Computed values

GGA-PBEsol run on Al4CoY2Ge2, thin film exposing the (001) face, thickness ≈ 10 Å, indices referred to the ordered cell, La substituted for the outermost Y finished: mean NN distance = 2.598 angstrom, thickness between the outermost atoms = 7.375 angstrom, distance from a substituted site to the nearest host atom in the film = 2.951 angstrom
r2SCAN meta-GGA run on Ga4La9 (#87), (1 1 0) face, 8.6 Å thick finished: mean NN distance = 3.105 angstrom, slab thickness between the outermost nuclei = 7.734 angstrom, minimum interatomic distance = 3.022 angstrom
r2SCAN meta-GGA run on SnPd2BaSb (#129), (1 0 0) face, 4.7 Å thick finished: mean NN distance = 2.755 angstrom, slab thickness between the outermost nuclei = 2.866 angstrom, minimum interatomic distance = 2.659 angstrom
HSE06 hybrid DFT run on SnGe2Se2Te (Cmc21), (110) surface, 11.4 Å film finished: mean NN distance = 2.623 angstrom, slab thickness between the outermost nuclei = 10.04 angstrom, minimum interatomic distance = 2.517 angstrom
r2SCAN meta-GGA run on La2PdAl6 (P-3m1), (10-10) surface, 15.7 Å film finished: mean NN distance = 2.710 angstrom, slab thickness between the outermost nuclei = 14.11 angstrom, minimum interatomic distance = 2.526 angstrom
r2SCAN meta-GGA run on Ru5Mo3 (#187), (11-20) face, 6.8 Å thick finished: mean NN distance = 2.570 angstrom, slab thickness between the outermost nuclei = 5.378 angstrom, minimum interatomic distance = 2.470 angstrom
r2SCAN meta-GGA run on SnGaMg4 (#123), (1 0 1) face, 7.6 Å thick finished: mean NN distance = 2.771 angstrom, slab thickness between the outermost nuclei = 5.402 angstrom, minimum interatomic distance = 2.697 angstrom
r2SCAN meta-GGA run on NbPtSi (Pnma), (010) surface, 5.7 Å film finished: mean NN distance = 2.481 angstrom, slab thickness between the outermost nuclei = 4.136 angstrom, minimum interatomic distance = 2.390 angstrom